Simulation summary

formula; space group; functional; theoretical energy band gap [eV]
AcMnIO6; P312; DFT-HSE06; 2.42
Ca2MnWO6; R3; DFT-HSE06; 3.29
Zr4Bi3; I-43d; DFT-r2SCAN; 0.00
EuYb2SbI3; P4/mmm; DFT-HSE06; 0.91
K2Pb3F8; C2/m; DFT-HSE06; 4.49
HgC4N2H4Cl2; C2/m; GW (G0W0@r2SCAN); 4.56
CaIn2F8; C2/m; DFT-HSE06; 6.41
Na3Mg2RuO6; C2/m; DFT-HSE06; 2.90